{"formula": "GaTaO4", "sg": "Imm2, no. 44", "xc": "r2SCAN+D3(BJ)", "remark": "doubtful: it includes the strain energy of another functional's geometry", "formation energy [eV/atom]": -2.65}
{"formula": "NaBBr4", "sg": "Cmcm, no. 63", "xc": "PET-MAD-S 1.6 (machine-learned potential)", "formation energy [eV/atom]": -1.09}
{"formula": "Nb3Mo3SiGe", "sg": "R3, no. 146", "xc": "r2SCAN+rVV10", "formation energy [eV/atom]": -0.40}
{"formula": "Mn2Fe2Al7", "sg": "C2/m, no. 12", "xc": "DFT-PBEsol", "formation energy [eV/atom]": -0.28}
{"formula": "BaAg2GeSSe3", "sg": "Cm, no. 8", "xc": "DFT-r2SCAN", "formation energy [eV/atom]": -0.87}
{"formula": "Ru2Co2Ni5", "sg": "C2/m, no. 12", "xc": "DFT-PBEsol", "formation energy [eV/atom]": 0.10}
{"formula": "Ta2Co2AlP", "sg": "I-42d", "xc": "vdW-DF2", "formation energy [eV/atom]": -0.49}
{"formula": "Co7Sn", "sg": "Fm-3m, no. 225", "xc": "PET-OMat-S (machine-learned potential)", "formation energy [eV/atom]": 0.13}